DFT results

Nb2Cu2Ga3 (space group Cmcm)
functional: r2SCAN
magnetic moment per atom: 0.00 μB per atom